Q: What does r²SCANh give for Fr2MoOI5 [I4mm] (-4.5% uniaxial strain along [110], other dimensions held) (remark: not the ground state)?
A: The magnetic moment is 0.11 μB per atom.

Q: What does GAM give for Mn3Co [Pm-3m] (on the lattice of Mn3Ir)?
A: The magnetic moment is 3.52 μB per atom.

Q: What does TPSSh give for orthorhombic copper germanate [Pmma, #51] (-0.5% [010] uniaxial strain) (remark: not the ground state)?
A: The magnetic moment is 0.20 μB per atom.

Q: What does DFT (r2SCAN) give for BaMn2Bi2 [I4/mmm] (at 1 GPa)?
A: The magnetic moment is 0.00 μB per atom.

Task: estimate the DFT (r2SCAN) result for Cd2MnO3 [P63mc, #186] (remark: not the ground state).
Answer: magnetic moment 0.82 μB per atom

Q: What does r²SCAN+rVV10 give for Fe7Al2 [P-3m1] (at 9 GPa)?
A: The magnetic moment is 1.85 μB per atom.

Task: estimate the DFT (r2SCAN) result for Zr3FeRh2 [P4/mmm, #123].
Answer: magnetic moment 0.20 μB per atom

Task: estimate the DFT (PBEsol) result for AgNi7 [P4/mmm, #123].
Answer: magnetic moment 0.52 μB per atom

Q: What does mBEEF give for NbVMn2 [Fm-3m, #225] (at the lattice parameters of NbVMo2) (remark: doubtful: the run may have ended in a false, metastable or unconverged electronic or spin state)?
A: The magnetic moment is 1.63 μB per atom.

Task: estimate the hybrid DFT (HSE06) result for Pb2Fe2OS2F2 [I4/mmm, #139] (at the lattice parameters of Ba2Fe2OS2F2).
Answer: magnetic moment 0.89 μB per atom

Task: estimate the hybrid DFT (HSE06) result for AuCrS2 [R-3m, #166] (under biaxial strain of +2% in the (10-10) plane).
Answer: magnetic moment 0.00 μB per atom

Task: estimate the HISS result for VFeSb [P63/mmc] (+3% uniaxial strain along [1-100]) (remark: doubtful).
Answer: magnetic moment 1.00 μB per atom

Task: estimate the hybrid DFT (HSE06) result for ordered MnAlSi0.25Ge0.75 [I4mm, #107].
Answer: magnetic moment 1.16 μB per atom

Task: estimate the DFT (LDA) result for MnAu2 [I4/mmm].
Answer: magnetic moment 1.26 μB per atom
Experimentally, it has a saturation moment per atom of 1.16 μB (tetragonal, in a saturating field, field-induced ferromagnetic state, extrapolated to infinite field and 0 K, magnetization).

Q: What does DFT (LDA) give for KSmSe2 [R-3m, #166]?
A: The magnetic moment is 1.25 μB per atom.

Task: estimate the HSE06+D3(BJ) result for CuF2 (copper(II) fluoride) [Cmce, #64].
Answer: magnetic moment 0.33 μB per atom

Task: estimate the DFT (PBEsol) result for FeO2 (iron dioxide) [P42nm, #102] (-0.8% [100] uniaxial strain).
Answer: magnetic moment 0.00 μB per atom

Task: estimate the LDA+U result for AuCrO2 [P63/mmc] (remark: not the ground state).
Answer: magnetic moment 0.75 μB per atom

Task: estimate the hybrid DFT (HSE06) result for Pd4Ni [I4/mmm, #139] (+2% uniaxial deformation along [110], cell otherwise fixed).
Answer: magnetic moment 0.50 μB per atom

Task: estimate the DFT (r2SCAN) result for WNi4 [I4/mmm].
Answer: magnetic moment 0.47 μB per atom

Task: estimate the TM result for CuAu-I-type MnPd (-0.75% [110] uniaxial strain).
Answer: magnetic moment 0.00 μB per atom

Task: estimate the WC result for L12 PtNi3 [Pm-3m, #221].
Answer: magnetic moment 0.58 μB per atom
In experiments on it, the saturation moment per atom is 0.415 μB (Cu3Au type, 0 K, ordered state).

Task: estimate the PBEsol+SOC result for VS2 (vanadium disulfide) [P63mc, #186].
Answer: magnetic moment 0.17 μB per atom

Task: estimate the r²SCAN+rVV10 result for Co4AlIn2Ge [Pmmm, #47] ((001) biaxial strain, ε∥ = +4.5%, ε⊥ = 0).
Answer: magnetic moment 0.41 μB per atom